Computed values

DFT-HSE06 predicts that a Sb_{Si} center in alpha-quartz SiO₂ (net spin 0 μB at charge +1 and 1 μB at charge 0) (remark: other motions may carry the capture; one vibration describes it poorly; such barriers missed their lab check, and real ones can be far lower) has a Marcus barrier for electron capture in charge state +1 of 0.71 eV. dielectric-dependent range-separated hybrid r²SCAN predicts that O adatom (on S face) on free-standing Janus 2H-MoSSe monolayer has a favoured charge state q for EF in the middle of the gap of 0.00 e and a q of the only stable charge state of 0.00 e.